When a Si dangling bond (backed by three C) with added OH near the interface of Al2O3 on 4H-SiC(0001) (4H-SiC(0001) Si-face/Al2O3, interface no. 1, 0.9 Å on the semiconductor side) is calculated with HSE06 (remark: one site in one model; shallow levels aren't counted; a lower structure may be missing; the passivant also bonds to other atoms; its depth differs with its charge), the stable charge across the gap of 4H-SiC is 0.00 e.
When a near-interface V_O–S complex for SiO2 on polar-face 4H-SiC (0.9 Å into a-SiO2 from interface 1, SiO2/4H-SiC(0001) (Si face)) is calculated with TASK (remark: one site in one model; shallow levels aren't counted), the stable charge across the gap of 4H-SiC is 0.00 e.